DFT results

We ran PBEsol at r2SCAN's lattice on Se on Si's site next to interstitial O in diamond cubic Si (Fd-3m) (charge +2, Cs symmetry) and found that its average O–Si bond length (2 bonds of the defect O, 64-site supercell, single k-point) is 1.629 Å. We ran rev-vdW-DF2 on OC(O)CFO on Cu(111) (remark: this method missed its lab check) and found that its formation energy w.r.t. H2O(g) + CH4(g) + HF(g) + H2(g) is 4.08 eV. We ran PBEsol on La-substituted wurtzite Ga0.75Sc0.25N (8.33% cation-site substitution) (stress-free, one quasi-random Ga32Sc12La4N48 cell) (remark: not checked against measurements) and found that its longitudinal sound velocity v33^D is 6.56 km s⁻¹. When Ru on C's site in 4H-SiC (P63mc) (on the 2a site with 4 Si neighbours at a mean 1.89 Å) is calculated with DD-RSH-CAM, the ZPL position for electron capture by a center of charge +1 is 2.26 eV, the relaxation energy for electron capture in charge state +1 is 0.60 eV, the average phonon energy for electron capture in charge state +1 is 62 meV, the classical electron capture barrier for charge state +1 is 1.16 eV, the peak photon energy emitted if electron capture by the +1 charge state is radiative is 1.67 eV and the emission linewidth at 300 K for electron capture by the +1 charge state is 0.50 eV. We ran ωB97M-V//ωB97X-D3(BJ) on the CHF2O⁻ + CH3 dissociation channel of gas-phase CHF2OCH3⁻ (a loose complex of fragments) (parent molecule: difluoromethyl methyl ether) (remark: not checked against measurements; the ion is at best metastable) and found that its dissociation energy at 0 K is 0.15 eV. We ran r2SCAN on rescaled PBEsol geometries on a freestanding (0001) thin film (t = 2.97 nm) of Co (P63/mmc) (15 atomic layers) and found that its maximum magnetic moment per atomic site is 1.88 μ_B, its lowest signed atom-resolved magnetic moment (positive along the largest moment) is 1.79 μ_B and its sum of local magnetic moments per 15-atom cell is 27.23 μ_B. When a Si dangling bond (backed by three Si) (charge 0; spin moment 1 μB; 0.6 Å into the Si from the interface; nearest its centre are Si at 0.0 Å, Si at 2.3 Å and Si at 2.3 Å) in a stack of HfSiO4/Si(001) interface is calculated with PBEsol on HSE06 geometries (remark: atoms' shifts narrowly missed their lab check; one small model of the interface), the initial-state Si 2p XPS shift produced by the defect at a single atomic site 3.7 Å from its center is 0.01 eV, the initial-state Si 2p XPS shift produced by the defect at a single atomic site 3.8 Å from its center is 0.00 eV, the average initial-state Si 2p BE shift due to the defect for 2 atoms 3.9 Å from its center is 0.01 eV, the initial-state O 1s XPS shift produced by the defect at a single atomic site 4.0 Å from its center is 0.00 eV, the initial-state Si 2p XPS shift produced by the defect at a single atomic site 4.0 Å from its center is 0.01 eV and the average initial-state Si 2p BE shift due to the defect for 2 atoms 4.1 Å from its center is 0.01 eV. We ran transition-state theory on HSE06-D3(BJ)//r2SCAN+rVV10 on the reaction Ru(tmm)(CO)2* + H2 → Ru(tmm)(CO)2(H2) (which leaves the surface) on AlN(0001), with NH2 on three in four of the top Al atoms and NH3 on the rest, carrying the product of Ru(tmm)(CO)3 → Ru(tmm)(CO)2* + CO (1.00 nm² cell, gas at 10 Pa) (remark: not checked against measurements; the polar slab has an unscreened field; the precursor's own reaction is doubtful) and found that its log10 of the net rate per site in s⁻¹ at 150 °C, for this reaction in the absence of competing ones is -4.8, its log10 of the net rate per site in s⁻¹ at 250 °C, for this reaction in the absence of competing ones is -3.0, its log10 of the net rate per site in s⁻¹ at 350 °C, for this reaction in the absence of competing ones is -1.7 and its log10 of the net rate per site in s⁻¹ at 450 °C, for this reaction in the absence of competing ones is -0.8. When ZrIr (Cmcm) is calculated with r2SCAN (remark: not checked against measurements), the ρ₀λ product along a (constant mean free path approximation) is 9.62 ×10⁻¹⁶ Ω m², the ρ₀λ product along b (constant mean free path approximation) is 47.2 ×10⁻¹⁶ Ω m², the resistivity–mean free path product for transport along c, constant-λ approximation is 20.6 ×10⁻¹⁶ Ω m² and the product of bulk resistivity and electron mean free path, averaged over current directions, with constant mean free path is 17.3 ×10⁻¹⁶ Ω m². When hexagonal wurtzite AlN containing lanthanum on 25% of cation sites, arranged as whole columns along [0001] (stress-free, Al36La12N48 cell) is calculated with r2SCAN+rVV10 (remark: this method missed its lab check), the εxx^∞ (x ⊥ c) is 5.64 and the ε∞,∥ is 5.43. We ran r2SCAN on an O vacancy near the interface of amorphous SiO2 on amorphous InGaZnO4 (1.3 Å into the amorphous InGaZnO4 from interface 1, at a site bonded to 1 Ga + 2 In, Fermi level at the VBM of amorphous InGaZnO4, against O2 molecules) (remark: one site in one model; not converged with the cell's size; a lower structure may be missing; not checked against measurements) and found that its defect formation energy E_f for q = +2 is -0.02 eV. When polar orthorhombic (Pca21) HfO2 ((101) film at 0% biaxial strain) is calculated with LDA (remark: not checked against measurements), the average low-frequency dielectric constant at constant strain is 21.1, the static dielectric constant normal to the film at fixed strain is 19.9, the average ion-clamped dielectric constant ε∞ is 5.16, the ε11^S (static, a = long axis) is 19.0, the constant-strain static dielectric constant, b-axis component is 23.5 and the static dielectric tensor component ε33 at fixed strain, with 3 along the polar axis c is 20.9.